Calculated properties

NpH$_{2}$Br$_{6}$ (Pnnm)
functional: HSE
calculated direct gap E$_{g}$^dir: 2.77 eV

La$_{6}$CoBr$_{10}$ (P$\bar{1}$)
functional: r²SCAN+rVV10
calculated direct gap E$_{g}$^dir: 0.52 eV

CsRbYb$_{2}$P$_{2}$ (P4mm)
functional: r²SCAN+rVV10
calculated direct gap E$_{g}$^dir: 0.15 eV
bandgap calculated with spin–orbit coupling (SOC): 0.00 eV

Na$_{4}$Ca$_{2}$SnP$_{4}$ (Cc)
functional: HSE
calculated direct gap E$_{g}$^dir: 1.56 eV
bandgap calculated with spin–orbit coupling (SOC): 1.56 eV
calculated min. direct gap (incl. SOC): 1.56 eV